{"compound": "Ag substituting for Al at the Σ5 (310)[001] symmetric tilt grain boundary in RhAl with the CsCl structure", "system": "substituting for Al 1.3 Å from the boundary plane, one solute atom per 0.84 nm²", "method": "r²SCAN", "remark": "not checked against measurements", "segregation energy from a substitutional site in bulk RhAl (negative if bound) [eV]": -0.58}